When Cd7ZnTe8 (F-43m) is calculated with HSE06+SOC, the Seebeck coefficient S of the undoped material at 900 K is -478 μV K⁻¹.